Simulation summary

* ScTaO₄ (I4̄m2, No. 119), F_O (next to 1 Sc and 2 Ta), x_F = 12.5%: PBEsol calculated occupied-unoccupied gap 0.000 eV
* MoSSe (P3m1, No. 156), As_S (site 4 of 4), x_As = 8.33%: PBE+D3(BJ) calculated occupied-unoccupied gap 0.000 eV
* galena (PbS), As_S, on 1 of 16 sublattice sites: LDA (VWN) calculated occupied-unoccupied gap 0.000 eV
* Sc₂AlN₃ (Immm, No. 71), neutral Vac_N (site 1 of 2), simulation box of 30 atoms: PBE calculated occupied-unoccupied gap 0.000 eV